## amorphous Ge0.47S0.53
r²SCAN with HSE06's shift results
remark: a learned potential made the glass; this method failed a lab check: Tauc gap, between like materials
calculated Tauc band gap: 1.13 eV

## amorphous Zr66Hf28La6 oxynitride with 17% N
r²SCAN with HSE06's shift results
remark: a learned potential made the glass
calculated Tauc band gap: 3.72 eV
refractive index at 633 nm: 2.296

## amorphous Hf0.65Al0.22Zr0.13O1.89
r²SCAN+rVV10 results
remark: a learned potential made the glass
volumetric mass density: 7.777 g/cc
modulus of elasticity in tension: 145 GPa
average number of nearest neighbors per cation: 5.97
bond length (mean): 2.051 Å
formation energy relative to the pure elements: -3.61 eV atom⁻¹

## amorphous In0.18Ge0.09Te0.66S0.07
r²SCAN with HSE06's shift results
remark: a learned potential made the glass; this method failed a lab check: Tauc gap, between like materials
calculated Tauc band gap: 0.683 eV

## amorphous La50Zr21Hf18Ti11 oxide
r²SCAN results
remark: a learned potential made the glass
zero-frequency dielectric constant: 23.1

## amorphous Ge0.31Se0.5S0.19
r²SCAN with HSE06's shift results
remark: a learned potential made the glass; this method failed a lab check: Tauc gap, between like materials
calculated Tauc band gap: 1.68 eV

## amorphous Ge0.1Si0.37Se0.53
r²SCAN+rVV10 results
remark: a learned potential made the glass
volumetric mass density: 3.529 g/cc
modulus of elasticity in tension: 26.2 GPa
mean coordination number ⟨r⟩: 2.91
bond length (mean): 2.343 Å
formation energy relative to the pure elements: -0.249 eV atom⁻¹

## amorphous silicon yttrium aluminum oxynitride (Y/(Si+Y+Al) = 0.25, Al/(Si+Y+Al) = 0.12, N/(N+O) = 0.23)
r²SCAN+rVV10 results
remark: a learned potential made the glass
volumetric mass density: 3.459 g/cc
modulus of elasticity in tension: 124 GPa
average number of nearest neighbors per cation: 4.71
bond length (mean): 1.924 Å
formation energy relative to the pure elements: -2.76 eV atom⁻¹

## amorphous Si73H27 at 2.090 g/cm³
r²SCAN with HSE06's shift results
remark: a learned potential made the glass; this method failed a lab check: refractive index
refractive index at 633 nm: 3.793

## amorphous Hf56Mg30La14 oxide
r²SCAN+rVV10 results
remark: a learned potential made the glass
volumetric mass density: 7.542 g/cc
modulus of elasticity in tension: 127 GPa
average number of nearest neighbors per cation: 5.95
bond length (mean): 2.149 Å
formation energy relative to the pure elements: -3.55 eV atom⁻¹

## amorphous Si0.14As0.15Te0.582Se0.128
a learned potential results
volumetric mass density: 4.784 g/cc
number density: 28.94 atoms/nm³
average coordination: 2.516

## amorphous Sn58In24Ga18 oxide
r²SCAN with HSE06's shift results
remark: a learned potential made the glass
refractive index at 633 nm: 2.057

## amorphous silicon yttrium oxynitride (Y/(Si+Y) = 0.39, N/(N+O) = 0.57)
r²SCAN with HSE06's shift results
remark: a learned potential made the glass
calculated Tauc band gap: 4.25 eV
refractive index at 633 nm: 2.029

## amorphous Hf0.45La0.39Zr0.16O1.805
r²SCAN results
remark: a learned potential made the glass
zero-frequency dielectric constant: 21.1

## amorphous Hf0.59Ta0.36Zr0.05O2.18
r²SCAN results
remark: a learned potential made the glass
zero-frequency dielectric constant: 18.7

## amorphous Si0.81Ta0.19O2.1
HSE results
remark: a learned potential made the glass
calculated E_gap (incl. tail states): 5.11 eV

## amorphous Si0.36Se0.21S0.43
r²SCAN with HSE06's shift results
remark: a learned potential made the glass; this method failed a lab check: Tauc gap, between like materials
calculated Tauc band gap: 2.94 eV

## amorphous Si–N–O (60 at.% Si, 30 at.% N and 10 at.% O, 2.614 g/cc)
r²SCAN+rVV10 results
remark: a learned potential made the glass
modulus of elasticity in tension: 154 GPa
mean coordination number ⟨r⟩: 3.48
bond length (mean): 1.960 Å
formation energy relative to the pure elements: -0.840 eV atom⁻¹
mean normal stress (positive in compression): -0.50 GPa

## amorphous Ge33Si8S30Se29
r²SCAN results
remark: a learned potential made the glass
zero-frequency dielectric constant: 12.8

## amorphous Ga0.1Ge0.1Te0.58Se0.22
r²SCAN with HSE06's shift results
remark: a learned potential made the glass
refractive index at 1550 nm: 3.815

## amorphous Ga0.13Ge0.31Te0.134Se0.426
a learned potential results
volumetric mass density: 4.781 g/cc
number density: 34.97 atoms/nm³
average coordination: 3.031

## amorphous In0.59Ga0.23Zn0.18O1.41
r²SCAN+rVV10 results
remark: a learned potential made the glass
volumetric mass density: 6.431 g/cc
modulus of elasticity in tension: 110 GPa
average number of nearest neighbors per cation: 5.22
bond length (mean): 2.088 Å
formation energy relative to the pure elements: -1.80 eV atom⁻¹

## amorphous Zn79In13Mg8 oxide
r²SCAN with HSE06's shift results
remark: a learned potential made the glass
refractive index at 633 nm: 2.078

## amorphous Al0.42Hf0.27Nb0.2Si0.11O1.89
r²SCAN with HSE06's shift results
remark: a learned potential made the glass
calculated Tauc band gap: 4.41 eV
refractive index at 633 nm: 1.909

## amorphous Si–C (53 at.% Si and 47 at.% C, 2.670 g/cc)
r²SCAN with HSE06's shift results
remark: a learned potential made the glass; this method failed a lab check: refractive index
refractive index at 633 nm: 3.067

## amorphous Al0.45Si0.32Na0.23O1.43
r²SCAN results
remark: a learned potential made the glass
zero-frequency dielectric constant: 6.28

## amorphous Ta46Hf36Zr18 oxide
r²SCAN results
remark: a learned potential made the glass
zero-frequency dielectric constant: 22.2

## amorphous Ga0.16Ge0.4Te0.31S0.13
r²SCAN+rVV10 results
remark: a learned potential made the glass
volumetric mass density: 5.063 g/cc
modulus of elasticity in tension: 41.4 GPa
mean coordination number ⟨r⟩: 3.30
bond length (mean): 2.554 Å
formation energy relative to the pure elements: -0.107 eV atom⁻¹

## amorphous silicon boron oxynitride (B/(Si+B) = 0.46, N/(N+O) = 0.11)
r²SCAN+rVV10 results
remark: a learned potential made the glass
volumetric mass density: 2.097 g/cc
modulus of elasticity in tension: 53.1 GPa
average number of nearest neighbors per cation: 3.51
bond length (mean): 1.537 Å
formation energy relative to the pure elements: -2.53 eV atom⁻¹

## amorphous Ga–Ge–Te (30 at.% Ga, 20 at.% Ge and 50 at.% Te)
r²SCAN results
remark: a learned potential made the glass
zero-frequency dielectric constant: 19.2

## amorphous Hf71Si29 oxynitride with 23% N
r²SCAN with HSE06's shift results
remark: a learned potential made the glass
calculated Tauc band gap: 4.06 eV
refractive index at 633 nm: 2.102

## amorphous Si66Zn18Al16 oxide
r²SCAN with HSE06's shift results
remark: a learned potential made the glass
calculated Tauc band gap: 5.31 eV
refractive index at 633 nm: 1.555